DFT results

According to HSE03, a free-standing 2D crystal of GeSb₂S₂Te₂ [No. 160] (N = 2 layers) (remark: doubtful) has a calculated minimum direct energy gap of 0.692 eV.